Calculated properties

β-tellurium(VI) oxide, (10-10)-plane biaxial strain: +1.6% by GGA-PBEsol (remark: doubtful) → direction-averaged optical dielectric constant 5.500, long-wavelength refractive index n∞ averaged over polarisation directions 2.345
trigonal BaHOBr in P3m1 by GGA-PBEsol → direction-averaged optical dielectric constant 3.385, long-wavelength refractive index n∞ averaged over polarisation directions 1.840, double refraction (ne − no) -0.068
BaMoO4 in P21/m by GGA-PBEsol → direction-averaged optical dielectric constant 3.554, long-wavelength refractive index n∞ averaged over polarisation directions 1.885
rhombohedral RbK2Ag3Sb2 in R-3m by r2SCAN+D3(BJ)-ATM → direction-averaged optical dielectric constant 7.543, long-wavelength refractive index n∞ averaged over polarisation directions 2.747
tetragonal ordered GaP0.2As0.8 in I-4 by GGA-PBEsol (remark: doubtful) → direction-averaged optical dielectric constant 13.20, long-wavelength refractive index n∞ averaged over polarisation directions 3.633
hexagonal silicon(IV) selenide (SiSe2) in P6322 by r2SCAN+D3(BJ)-ATM (remark: doubtful) → direction-averaged optical dielectric constant 6.555, long-wavelength refractive index n∞ averaged over polarisation directions 2.560
CaSrICl3 in R3m by DFT-LDA → direction-averaged optical dielectric constant 3.266, long-wavelength refractive index n∞ averaged over polarisation directions 1.807, double refraction (ne − no) -0.029
ZnGa2STeSe2 in P1 by GGA-PBEsol → direction-averaged optical dielectric constant 8.366, long-wavelength refractive index n∞ averaged over polarisation directions 2.893
monoclinic ordered Ba0.5Sr0.5BiBS4 in Cm by r²SCAN → direction-averaged optical dielectric constant 5.968, long-wavelength refractive index n∞ averaged over polarisation directions 2.443
orthorhombic Mg2SO in Cmmm by GGA-PBEsol → direction-averaged optical dielectric constant 3.763, long-wavelength refractive index n∞ averaged over polarisation directions 1.940
Sr2As2O2TeSe2 in C2/m by r²SCAN (remark: doubtful) → direction-averaged optical dielectric constant 12.59, long-wavelength refractive index n∞ averaged over polarisation directions 3.548
NaTlS3 in Cm by GGA-PBEsol (remark: doubtful) → direction-averaged optical dielectric constant 7.784, long-wavelength refractive index n∞ averaged over polarisation directions 2.790